Calculated properties

R-3m LiCoO2(0001) on Fm-3m HoN(100); r2SCAN+rVV10 with HSE06 band edges (remark: 4f levels left out); hole barrier from LiCoO2 into HoN: -1.86 eV; electron barrier from HoN into LiCoO2: 1.57 eV
P63mc InN(10-10) on R-3m Sr2NI(11-20), fit 2; r2SCAN+rVV10 with HSE06 band edges; hole barrier from InN into Sr2NI: -0.287 eV; electron barrier from Sr2NI into InN: -2.40 eV
hexagonal molybdenum ditelluride (0001)/GST124(0001) heterojunction; r2SCAN+rVV10 with HSE06 band edges; hole barrier from MoTe2 into GeSb2Te4: -0.660 eV; electron barrier from GeSb2Te4 into MoTe2: 0.321 eV
dysprosium chloride (001) with a t-ZrO2(001) overlayer, lattice match 2; r2SCAN+rVV10; interfacial work of separation: 0.475 J/m2; minimum distance across the interface d_min: 2.27 Å; dipole-induced potential shift at the interface: -0.837 eV
selenium(10-10) with a diniobium carbide (100) overlayer; r2SCAN+rVV10 (remark: this method failed a lab check: work of separation); interfacial work of separation: 3.86 J/m2
CaCdC2O6 in #148; DFT (r2SCAN); calculated Eg: 4.26 eV
Pm-3m TmTl(100) on P4/nmm WO3(001); r2SCAN+rVV10; minimum distance across the interface d_min: 2.14 Å; dipole-induced potential shift at the interface: -2.34 eV
GaAsP (37.5% P)/Al0.1875Ga0.8125As0.75P0.25 heterojunction, strained to GaAs (001); HSE06 + SOC; electron barrier from GaAs0.625P0.375 into Al0.1875Ga0.8125As0.75P0.25: 0.0513 eV; hole barrier from GaAs0.625P0.375 into Al0.1875Ga0.8125As0.75P0.25: 0.0747 eV; calculated band gap of GaAs0.625P0.375: 1.61 eV; calculated band gap of Al0.1875Ga0.8125As0.75P0.25: 1.73 eV
barium hydride bromide (101)/molybdenum diselenide (0001) heterojunction; r2SCAN+rVV10 with HSE06 band edges; hole barrier from BaHBr into MoSe2: -0.861 eV; electron barrier from MoSe2 into BaHBr: 1.82 eV
strontium dialuminate (110)/tungsten diselenide (0001) heterojunction; r2SCAN+rVV10 with HSE06 band edges; hole barrier from SrAl4O7 into WSe2: -1.45 eV; electron barrier from WSe2 into SrAl4O7: 2.73 eV
silicon triboride (010) with a gold(100) overlayer; r2SCAN+rVV10; minimum distance across the interface d_min: 2.11 Å; dipole-induced potential shift at the interface: -0.482 eV
antimony trioxide (100) with a gold(001) overlayer; r2SCAN+rVV10 (remark: this method failed a lab check: a work of adhesion's change between two substrates); interfacial work of separation: 0.560 J/m2; work of adhesion (limited to the metal's work of cohesion): 0.559 J/m2; θc: 127 °
indium phosphide (110) with a lithium hydroxide (001) overlayer; r2SCAN+rVV10; interfacial work of separation: 0.217 J/m2; minimum distance across the interface d_min: 2.41 Å; dipole-induced potential shift at the interface: -0.632 eV
Ca-Hg compound Ca3Hg2 in #127, (100) surface plane; DFT (r2SCAN); workfunction: 2.90 eV
barium tin phosphide Ba3Sn2P4 in #14; r2SCAN+rVV10; density ρ: 4.63 g cm⁻³; energy relative to the most stable decomposition products: -35 meV per atom; cohesive energy per atom: 4.05 eV per atom
potassium manganese fluoride (111) with a barium magnesium niobate (0001) overlayer; r2SCAN+rVV10; interfacial work of separation: 1.17 J/m2; minimum distance across the interface d_min: 1.93 Å; dipole-induced potential shift at the interface: -1.85 eV
W3Cu on amorphous SiO2; DFT (r2SCAN) (remark: a learned potential made the glass); effective workfunction Φ_eff: 4.20 eV; vacuum work function of the electrode cleaved from the insulator: 4.26 eV; work of separation W_sep without relaxation: 1.62 J/m2
P3m1 CuScS2(11-20) on P63/mmc MoSe2(0001); r2SCAN+rVV10 with HSE06 band edges; hole barrier from CuScS2 into MoSe2: 0.118 eV; electron barrier from MoSe2 into CuScS2: 0.566 eV
interface between Hf3Ti and a-ZrO2; DFT (r2SCAN) (remark: a learned potential made the glass; this method failed a lab check: effective work function on HfO₂); effective workfunction Φ_eff: 3.74 eV
RbTbS2(10-14)/trigonal silica(10-10) heterojunction; r2SCAN+rVV10 with HSE06 band edges (remark: 4f levels left out); hole barrier from RbTbS2 into SiO2: 4.31 eV; electron barrier from SiO2 into RbTbS2: -0.430 eV
thallium bismuth telluride (0001) with a PaAs2(101) overlayer; r2SCAN+rVV10 (remark: this method failed a lab check: work of separation); interfacial work of separation: 0.556 J/m2
I41/amd YSi2(101) on Pnma Ca2Sn(001); r2SCAN+rVV10; minimum distance across the interface d_min: 2.72 Å; dipole-induced potential shift at the interface: 1.87 eV
palladium monogermanide (101)/boron phosphide (110) stack; r2SCAN+rVV10 with HSE06 band edges (remark: this method failed a lab check: a barrier's change between two metals on one substrate); barrier height ΦBn: 1.32 eV; barrier height ΦBp: 0.631 eV
P4/mmm CoPt(100) on R-3m Bi2Se3(0001); r2SCAN+rVV10 with HSE06 band edges (remark: this method failed a lab check: a barrier's change between two metals on one substrate); barrier height ΦBp: 0.0933 eV